a mean-field microkinetic model on rev-vdW-DF2 (worse than guessing on published processes) run on RuF₅/SiH₄ thermal ALD process for Ru on Ru(0001), doses: 10 Pa for 2 s then 100 Pa for 10 s, with 5 s purges (remark: this model missed its lab check; some by-products' volatility is assumed; by-products leave only because the model's crowding weakens their binding; self-limited growth) finished: net Ru growth per cycle (200 °C) = 3.0 atoms/nm², net Ru growth per cycle (300 °C) = 4.5 atoms/nm², net Ru growth per cycle (400 °C) = 10 atoms/nm²